Computed values

hydroxylated α-Al2O3(0001), with 15.3 bridging OH per nm², band of the bend of OH bonded to two Al (the highest in wavenumber of 3 such; one mode per cell) at the reacting site before the step O-SiMe3* + Al2Me6 → O-Al2Me5* + SiMe4 (earlier: SiMe3(NMe2) binds at O-H and loses NMe2 as HNMe2), 1.4 nm² cell | DFT-PBEsol (remark: not checked against measurements; rough, from few k-points) | sum of the two in-plane components of the infrared intensity per cell 61 km/mol
β-Si3N4(0001) with 6.0 NH2 and 6.0 NH per nm², band of the C-O stretch of CO bonded to Ru (the lower in wavenumber of 2 such; one mode per cell) at the reacting site after the step Ru(chd)(CO)3 → Ru(chd)(CO)2* + CO (chd = 1,3-cyclohexadiene), 1.5 nm² cell | r2SCAN+rVV10 (remark: not checked against measurements; the product may have lower forms) | infrared intensity I⊥ (per cell, field perpendicular to the surface plane) 0.4 km/mol
bare Al(111) surface, band of the skeletal bend at C bonded to Mo and O (mixed with the skeletal bend at Mo bonded to three Al and five C; the 4th highest in wavenumber of 4 such; one mode per cell) at the reacting site after the step Mo(CO)6 → Mo(CO)5* + CO*, 1.1 nm² cell | DFT-PBEsol (remark: not checked against measurements; the product may have lower forms) | infrared intensity I⊥ (per cell, field perpendicular to the surface plane) 0.0 km/mol
α-cristobalite SiO2(101) slab bearing 4.9 single silanols (≡Si-OH) per square nanometer of surface, band of the Hf-O stretch of OH bonded to Hf (mixed with the Ti-O stretch of O bonded to C, Hf and Ti; Hf-O stretch of O bonded to Hf and Ti; 2 modes per cell) at the reacting site after the step Hf-O-H* + Ti(OMe)4 → Hf-O-Ti(OMe)3* + MeOH (earlier: HfCl4 binds at O-H and loses Cl as HCl, then H2O replaces the grafted group's Cl with OH, releasing HCl (three times)), 1.6 nm² cell | DFT-PBEsol (remark: not checked against measurements; the product may have lower forms; less sure, as it couples to atoms that were held) | infrared intensity I⊥ (per cell, field perpendicular to the surface plane) 4.2 km/mol
otherwise H-covered Si(001)-2×1, band of the symmetric Ge-H stretch of GeH2 bonded to two Ge (one mode per cell) at the reacting site after the step Ge2H6(g) → Ge2H5* + H* (at the two atoms of one dimer (bare Ge and bare Ge)), 2.4 nm² cell | DFT-PBEsol (remark: not checked against measurements; the product may have lower forms; rough, from few k-points) | sum of the two in-plane components of the infrared intensity per cell 74 km/mol
hydroxylated monoclinic HfO2(-111) with terminal and bridging OH densities of 2.3 and 2.3 nm⁻² respectively, band of the O-H stretch of weakly hydrogen-bonded OH bonded to Hf (2 modes per cell) at the reacting site after the step Mo(CO)6 → Mo(CO)5* + CO, 1.3 nm² cell | DFT-PBEsol (remark: not checked against measurements; the product may have lower forms) | infrared intensity I⊥ (per cell, field perpendicular to the surface plane) 15 km/mol
otherwise H-covered Ge(110), band of the antisymmetric C-H stretch of CH3 bonded to Si (2 modes per cell) at the reacting site after the step SiH3CH3(g) → SiH2CH3* + H* (at two bonded surface atoms (bare Ge and bare Ge)), 1.4 nm² cell | DFT-PBEsol (remark: not checked against measurements; the product may have lower forms) | infrared intensity I⊥ (per cell, field perpendicular to the surface plane) 0.7 km/mol
amorphous InGaZnO4 with 6.9 OH/nm², band of the bend of OH bonded to Ga (one mode per cell) at the reacting site after the step O-SiH2(NHtBu)* + H2O → O-SiH2(OH)* + tBuNH2 (earlier: SiH2(NHtBu)2 binds at O-H and loses NHtBu as tBuNH2), 1.2 nm² cell | r2SCAN+rVV10 (remark: not checked against measurements; one small patch, and a learned potential made the glass; the product may have lower forms) | infrared intensity I⊥ (per cell, field perpendicular to the surface plane) 13 km/mol
bare Ir(111) surface, band of the antisymmetric C-H stretch of CH2 bonded to C and Ir (one mode per cell) at the reacting site before the step Et* + H* → C2H6 (earlier: C2H6 dissociates at a bond to H), 1.0 nm² cell | DFT-PBEsol (remark: not checked against measurements) | infrared intensity I⊥ (per cell, field perpendicular to the surface plane) 0.0 km/mol
hydroxylated (-111) surface of monoclinic ZrO2 with 4.5 bridging OH groups per nm², band of the torsion of OH bonded to Zr (mixed with the bend of OH bonded to Hf and Zr; one mode per cell) at the reacting site after the step O-HfCl3* + H2O → O-HfCl2(OH)* + HCl (earlier: HfCl4 binds at O-H and loses Cl as HCl), 1.3 nm² cell | DFT-PBEsol (remark: not checked against measurements; the product may have lower forms) | infrared intensity I⊥ (per cell, field perpendicular to the surface plane) 0.2 km/mol
p(2×2)-O on Ru(0001) at a quarter monolayer in hcp hollows, band of the Ti-Cl stretch of Cl bonded to Ti (one mode per cell) at the reacting site after the step TiCl4 → TiCl3* + Cl*, 1.0 nm² cell | DFT-PBEsol (remark: not checked against measurements; the product may have lower forms) | infrared intensity I⊥ (per cell, field perpendicular to the surface plane) 39 km/mol